{"compound": "YGe2SbTe5", "space_group": "P3m1", "system": "1 GPa", "method": "GLLB-SC", "computed bandgap [eV]": 0.79}
{"compound": "InBP2", "space_group": "P-4m2", "method": "HSE06@PBE", "computed bandgap [eV]": 0.80}
{"compound": "LiBeAs", "space_group": "P63/mmc", "method": "HSE06@PBE", "computed bandgap [eV]": 2.04}
{"compound": "Ge3C", "space_group": "P-4m2", "system": "uniaxially strained by -2% along [100]", "method": "PW91", "computed bandgap [eV]": 0.00}